r2SCAN run on rhombohedral AlSc₃YN₅ (space group R3m), neutral vacancy on the N sublattice (V(N)) (site 5 of 5), 30-atom cell, from the pure elements (remark: doubtful) finished: formation enthalpy = 4.0 eV
PBE+D3 run on rhombohedral Sb₂Se₃, neutral vacancy on the Sb sublattice (V(Sb)), 35-atom cell, Se-rich (remark: doubtful: it includes the strain energy of another functional's geometry) finished: formation enthalpy = 1.0 eV
r2SCAN run on monoclinic Hf₆C₅ (space group C2/m), neutral vacancy on the Hf sublattice (V(Hf)) (site 1 of 2), 33-atom cell, C-rich finished: formation enthalpy = 5.3 eV
PBEsol run on InAl2P2As (space group P3m1), neutral O interstitial, 24-atom cell, from the pure elements (remark: doubtful) finished: formation enthalpy = -2.3 eV
PBEsol run on orthorhombic TiHfMg₄O₈ (space group P222₁), neutral vacancy on the O sublattice (V(O)) (site 2 of 4), 28-atom cell, from the pure elements finished: formation enthalpy = 6.5 eV
PET-OMat-S (machine-learned potential) run on monoclinic GaB₆As (space group C2), neutral vacancy on the B sublattice (V(B)) (site 11 of 12), 32-atom cell, from the pure elements finished: formation enthalpy = 1.7 eV
SevenNet-0 (machine-learned potential) run on tetragonal ZrHfSi₂O₈ (space group I4̄m2), neutral Hf on the Si site (Hf(Si)) (site 2 of 2), 36-atom cell, from the pure elements finished: formation enthalpy = 0.9 eV
PET-OMat-S (machine-learned potential) run on hexagonal SnC (space group P6₃mc), neutral vacancy on the C sublattice (V(C)) (site 2 of 2), 32-atom cell, Sn-rich finished: formation enthalpy = 1.7 eV
RPBE run on hexagonal La₂O₃, neutral vacancy on the O sublattice (V(O)) (6-fold site), 30-atom cell, O-rich (remark: doubtful: it includes the strain energy of another functional's geometry) finished: formation enthalpy = 6.2 eV
PBE run on B82-AlZr₂ (space group P6₃/mmc), neutral vacancy on the Zr sublattice (V(Zr)) (11-fold site), 36-atom cell, Zr-rich (remark: doubtful: it includes the strain energy of another functional's geometry) finished: formation enthalpy = 2.4 eV
r2SCAN run on alpha-Sn (space group Fd-3m), neutral Cu interstitial, 32-atom cell, from the pure elements (remark: doubtful) finished: formation enthalpy = 1.5 eV
PBE run on hexagonal TaSiC₂ (space group P6₃mc), neutral Ta on the Si site (Ta(Si)), 32-atom cell, from the pure elements (remark: doubtful: it includes the strain energy of another functional's geometry) finished: formation enthalpy = 0.4 eV
PBEsol run on rhombohedral ScYO₃ (space group R3c), neutral Y on the Sc site (Y(Sc)), 30-atom cell, from the pure elements finished: formation enthalpy = 0.4 eV
SevenNet-l3i5 (machine-learned potential) run on cubic SnSi₃C₄ (space group P4̄3m), neutral vacancy on the Sn sublattice (V(Sn)), 64-atom cell, from the pure elements finished: formation enthalpy = 4.7 eV
r2SCAN run on WZ AlAs, neutral native Al interstitial (Alᵢ), 36-atom cell, As-rich (remark: doubtful: it includes the strain energy of another functional's geometry) finished: formation enthalpy = 5.0 eV
PBEsol run on orthorhombic Ag₂Na₃Cl₅ (space group Immm), neutral vacancy on the Ag sublattice (V(Ag)), 30-atom cell, from the pure elements finished: formation enthalpy = 0.5 eV
vdW-DF-cx run on zinc-blende InN, neutral vacancy on the In sublattice (V(In)), 32-atom cell, N-rich (remark: doubtful: it includes the strain energy of another functional's geometry) finished: formation enthalpy = 6.2 eV
MACE-MPA-0 (machine-learned potential) run on monoclinic SnTiSr₂O₆ (space group C2/m), neutral vacancy on the O sublattice (V(O)) (5-fold site), 30-atom cell, from the pure elements finished: formation enthalpy = 4.2 eV
MACE-MPA-0 (machine-learned potential) run on cubic Mg₄NaRb₃F₁₂ (space group Im3̄m), neutral H interstitial (Hᵢ), 40-atom cell, from the pure elements finished: formation enthalpy = 2.8 eV
PBE run on orthorhombic NbTiZrN₃ (space group Imm2), neutral vacancy on the N sublattice (V(N)) (site 1 of 3), 30-atom cell, from the pure elements finished: formation enthalpy = 2.4 eV
SevenNet-0 (machine-learned potential) run on monoclinic Al₄ScYN₆ (space group Cm), neutral vacancy on the N sublattice (V(N)) (site 2 of 4), 36-atom cell, from the pure elements finished: formation enthalpy = 5.1 eV
LDA run on L12 Zn₃Nb (space group Pm3̄m), neutral vacancy on the Nb sublattice (V(Nb)), 32-atom cell, Zn-rich (remark: doubtful: it includes the strain energy of another functional's geometry) finished: formation enthalpy = 1.7 eV
SCAN run on trirutile-type Ta₂MgO₆, neutral vacancy on the Mg sublattice (V(Mg)), 36-atom cell, from the pure elements (remark: doubtful: it includes the strain energy of another functional's geometry) finished: formation enthalpy = 10.0 eV
r2SCAN run on In5AlP4As2 (space group P3m1), neutral In interstitial, 36-atom cell, from the pure elements (remark: doubtful) finished: formation enthalpy = 3.1 eV